DFT results

| formula | space group | case | method | result |
|---|---|---|---|---|
| HoIr2(311) slab | Fd-3m, no. 227 | Ir-terminated, with Ho beneath and, on the other side, Ho-terminated, with 3 Ir beneath | r²SCAN | mean surface energy γ 2.18 J m-2; half the trace of the mean surface stress tensor (tensile positive) 2.6 N/m |
| BaSb2O6 | P-31m | interstitial O | HSE | (+1/0) CTL above the VBM 1.70 eV; (+1/0) CTL below the CBM 3.13 eV; (0/-2) CTL above the VBM 3.88 eV; (0/-2) CTL below the CBM 0.95 eV |
| Ba3Al3As5 | R-3c, no. 167 | As on the Al site, site 36f at 0.03 0.48 0.05 | r2SCAN+rVV10 with HSE06 band edges | (-1/-2) CTL above the VBM 1.31 eV; (-1/-2) CTL below the CBM 0.64 eV |
| defect chalcopyrite ZnGa2S4 | I-4 | interstitial Ga | r2SCAN with HSE06 band edges | (+3/+1) CTL above the VBM 2.02 eV; (+3/+1) CTL below the CBM 1.53 eV; (+1/0) CTL above the VBM 3.08 eV; (+1/0) CTL below the CBM 0.46 eV; (0/-1) CTL above the VBM 3.24 eV; (0/-1) CTL below the CBM 0.30 eV |
| Se2O5(001) slab | P21/c, no. 14 | O-terminated, with O and Se beneath | r2SCAN+rVV10 | outward displacement of the outermost O atoms relative to the slab centre 0.02 Å |
| CmH2Br | R-3m, no. 166 | - | r2SCAN+rVV10 | calculated 1L band gap 1.95 eV; calculated minimum direct band gap of the monolayer 2.12 eV; calculated monolayer band gap with spin-orbit coupling 1.87 eV |
| In2ZrF6(110) slab | C2/m, no. 12 | In-terminated, with F beneath, from the bulk band edges | HSE | electron affinity (EA) 2.52 eV |
| TiNbC2 | P4/mmm | (001) surface, ending in TiC over NbC | r²SCAN | electron work function 4.10 eV |
| NaPTeO5(100) slab | P-1, no. 2 | TeO2-terminated, with O beneath | r²SCAN | depth of empty surface states below the conduction band minimum 0.19 eV; half the trace of the surface stress tensor (tensile positive) 0.1 N/m |
| WO(PO4) | Pna21, no. 33 | - | r2SCAN+U | energy above the hull (EAH) 6 meV/atom; density 4.99 g/cm^3 |
| wurtzite ZnO | P63mc, no. 186 | complex formed by substitutional Sn on the Zn site and substitutional Cu on the Zn site | HSE | (+2/+1) CTL above the VBM 1.79 eV; (+2/+1) CTL below the CBM 0.74 eV |
| wurtz-stannite AgCd2GaS4(110) slab | - | Ag-terminated, with S beneath, from the bulk band edges | HSE | electron affinity (EA) 4.30 eV |
| Ta6S | P-1 | (01-1) surface, ending in Ta over Ta and TaS | r²SCAN | electron work function 3.78 eV |
| NbSeCl3 | P2/c, no. 13 | substitutional F on the Cl site, site 4g at 0.16 0.18 0.54, in the growth that favours it most | r2SCAN+rVV10 with HSE06 band edges | formation energy ΔE_f with the Fermi level at the center of the bandgap 0.40 eV |
| Bi2FeO6 | P42/mnm, no. 136 | - | r²SCAN | calculated E_g 0.00 eV |
| TiRuGe(011) slab | Ima2, no. 46 | terminated by 2 Ru, with 2 Ge and Ti beneath and, on the other side, Ge-terminated, with Ti2Ru2 beneath | r²SCAN | mean surface energy γ 2.36 J m-2; half the trace of the mean surface stress tensor (tensile positive) 3.1 N/m |